Computed values

Within r2SCAN meta-GGA, Zr4GaC2Bi [P-6m2] is found to have a B_0 of 130 GPa.
Within r2SCAN meta-GGA, ScZrTi2P2 [I4mm] is found to have a first-neighbor distance r(Ti–Ti) of 2.62 Å, a shortest Ti–P distance of 2.63 Å, a shortest Sc–P distance of 2.72 Å and a shortest Zr–P distance of 2.72 Å.
Within r2SCAN+rVV10, CsTlHgCl4 [P21/m] is found to have a ΔE_hull of 36 meV per atom, a cohesive energy of 2.69 eV per atom, a D_calc of 5.20 g/cm3 and an energy of formation including the spin-orbit interaction of -1.359 eV per atom.
Within r2SCAN shifted to the HSE06 gap, Ag2NiGeS4 [P1] is found to have a refractive index n (λ → ∞) of 2.69, an ε_inf of 7.24, an optical constant n at 589 nm of 3.29, a Δn(λ → ∞) of 0.153, a birefringence value (Δn) at λ = 589 nm of 0.328 and a direct absorption onset at α = 1 μm⁻¹ of 1.90 eV.
Within r2SCAN with spin–orbit coupling, ZrHSCl [R3m] is found to have a r²SCAN bandgap including SOC of 2.39 eV.
K3TiCl6 [P21/c] was studied in r2SCAN+U+rVV10, where its electron occupation of the 3p subshell per potassium atom equals 6.0, its occupied K 3p band centre relative to the VBM equals -12.92 eV, its electron occupation of the 3d subshell per titanium atom equals 2.4, its electron occupation of the 3p subshell per chlorine atom equals 5.6 and its occupied Cl 3p band centre relative to the VBM equals -2.92 eV.
Ca4Y3ScTe8 [R-3m] was studied in r2SCAN+rVV10, where its density of states at the Fermi energy equals 0.44 per eV per atom.
Within r2SCAN+rVV10, Na2U2HfTe6 [C2/m] is found to have a total magnetic moment per atom of 0.5 μB/atom.
CrFe2 [I4/mmm] was studied in r2SCAN meta-GGA, where its ħω_p (intraband, unscreened) equals 4.04 eV, its minimum unscreened plasma energy over polarizations equals 3.59 eV, its lowest bulk plasmon energy equals 7.06 eV, its absorptance averaged over the solar spectrum in the opaque limit equals 43 %, its VLT (10 nm film) equals 18 % and its bandwidth of hyperbolic dispersion equals 0.00 eV.
Within r2SCAN+rVV10, ZnAl2TeSe3 [P1] is found to have an energy separation ΔE to the next valence band of 0.19 eV.
Within r2SCAN+U, K2NpO2Br4 [C2/m] is found to have an electron occupation of the 2p subshell per oxygen atom of 4.3, an occupied O 2p band centre relative to the VBM of -3.03 eV, an electron occupation of the 4p subshell per bromine atom of 5.5 and an occupied Br 4p band centre relative to the VBM of -0.92 eV.
Within r2SCAN+U, NiCrO(PO4) [C2/c] is found to have a N_V (300 K) of 7.4e+19 cm⁻³, a valence-band separation E_v1 − E_v2 within the VBM spin channel of 0.39 eV and a separation of the valence-band edges of the two spin channels of 0.19 eV.